Simulation summary

- tetragonal SrTiO3(001) with a TiO2 top layer, initially bare, after 0.8 HBr per nm² are adsorbed, in-plane supercell area: 1.21 nm2: r2SCAN+rVV10 (remark: from a provisional projection) mean Br-Ti ICOHP for added bromine bonded to 1 Ti -3.99 eV, ICOBI-derived mean bond order of Br–Ti bonds formed by added Br having 1 Ti in the first coordination shell 0.90